Calculated properties

We ran HSE06 hybrid DFT on CaAsP2 (space group P-1) and found that its calculated band gap Eg is 0.4 eV.